Computed values

Task: estimate the rev-vdW-DF2 on r2SCAN+rVV10 geometries result for the reaction Si-C + CH3OH → Si-OCH3 + H-C of one molecule with one Si-C bond in amorphous SiCN:H with a hydrogen content of 39 at.% (simulation cell Si36N22C28H54) (scission of a representative 1.87 Å bond, with 1 N and 3 C around the attacked silicon and 2 H and 2 Si around the leaving carbon, whose other bonds lie 105°, 113° and 117° from it) (remark: not checked against measurements; the glass is a bond-switching model).
Answer: energy of the molecule beside the bond before it reacts (relative to the free gas and the empty glass) -0.49 eV

Q: What does r2SCAN+rVV10 give for the reaction Si-O + H2O → Si-OH + H-O of one molecule with one Si-O bond in SiO2 in the amorphous state (attack on the Si of an SiO4 unit at one 1.61 Å bond chosen for a low saddle point, leaving O shared by 2 Si with a bridging angle of 132°) (remark: not checked against measurements; a learned potential made the glass)?
A: The energy of the molecule beside the bond before it reacts (relative to the free gas and the empty glass) is -0.44 eV.